{"formula": "Y3FeNi8", "sg": "No. 166", "xc": "r2SCAN", "average volume per atom [Å³/atom]": 14}